Calculated properties

Q: What does PBEsol give for a (001)-oriented Sc6Ru5Ge surface [Immm, orthorhombic] (film 6.7 angstroms in thickness)?
A: The surface energy σ is 2.26 J m⁻².

Q: What does MACE-MPA-0 (machine-learned potential) give for Ni incorporated on the Pd sublattice (NiPd) in Zr3PtPd2Al3 [P31m, trigonal] (1/6 substitution)?
A: The substitution energy is 0.47 eV.

Task: estimate the HSE06 result for the neutral Br vacancy (VBr) in MgMnBi2S4Br2 [C2/m, monoclinic] (pure-element reservoirs, 30-atom supercell) (remark: not the ground state; doubtful: it includes the strain energy of another functional's geometry).
Answer: formation energy 3.27 eV

Task: estimate the PET-OMat-S (machine-learned potential) result for a (100)-oriented CaIrNiP2 surface [I-4m2, tetragonal] (film 3.9 angstroms in thickness).
Answer: surface energy σ 0.90 J m⁻²